First-principles data

According to r2SCAN+rVV10, hydroxylated wurtzite ZnO(0001), with 5.6 bridging OH per nm², after adsorbing 0.9 HF per nm² (1.08 nm² cell) (remark: a rebuilt layer, which a real surface needn't reach; from a provisional projection; the polar slab has an unscreened field) has a mean ICOHP of the intact O–Zn back bonds before modification, for surface O bonded to 1 H of the added atoms of -1.60 eV and a ⟨ICOHP⟩ of intact O–Zn backbonds, after modification, surface O with 1 added H of -1.77 eV.